YZrCu2 (space group Fm-3m, cubic) by PBEsol+SOC -> N(E) within ~0.2 eV of EF 1.374 states/eV per atom, maximum site-projected spin moment 0.000 μ_B
CuRh4Ti5 (space group P4/mmm, tetragonal) by GGA-PBEsol (remark: doubtful) -> N(E) within ~0.2 eV of EF 1.135 states/eV per atom
LaIr5Al2 (space group I4/mmm, tetragonal), fixed LaPt5Al2 cell by PBEsol+SOC -> N(E) within ~0.2 eV of EF 0.785 states/eV per atom
TiNi2Cu (space group I-4m2, tetragonal) by HSE -> N(E) within ~0.2 eV of EF 0.265 states/eV per atom, mean magnitude of the group velocity on the Fermi surface 5.882 10⁵ m/s
Hf2WAg (space group P4/mmm, tetragonal) by GGA-PBEsol -> N(E) within ~0.2 eV of EF 0.791 states/eV per atom, mean magnitude of the group velocity on the Fermi surface 4.237 10⁵ m/s, arithmetic mean of the Voigt and Reuss shear moduli 53.45 GPa, isotropic Young's modulus in the Voigt–Reuss–Hill (VRH) scheme 142.9 GPa, stiffness matrix element C11 225.3 GPa, stiffness matrix element C12 129.3 GPa
V3Al (space group P4/mmm, tetragonal), (100) in-plane biaxial strain of -0.8% by GGA-PBEsol -> N(E) within ~0.2 eV of EF 0.736 states/eV per atom, mean magnitude of the group velocity on the Fermi surface 2.792 10⁵ m/s, strain energy per atom 1.476 meV per atom, average in-plane stress (tensile positive) -2.204 GPa
TiCuAg (space group I4mm, tetragonal) by GGA-PBEsol -> N(E) within ~0.2 eV of EF 0.631 states/eV per atom, mean magnitude of the group velocity on the Fermi surface 2.170 10⁵ m/s, electron spin polarization in an energy window around EF -2.59 %, stiffness matrix element C11 155.1 GPa, stiffness matrix element C12 159.6 GPa, stiffness matrix element C13 111.5 GPa
ScZrMo4 (space group F-43m, cubic) by GGA-PBEsol -> N(E) within ~0.2 eV of EF 0.730 states/eV per atom, arithmetic mean of the Voigt and Reuss shear moduli 61.97 GPa, isotropic Young's modulus in the Voigt–Reuss–Hill (VRH) scheme 167.5 GPa, stiffness matrix element C11 257.1 GPa, stiffness matrix element C12 153.1 GPa, stiffness matrix element C44 69.68 GPa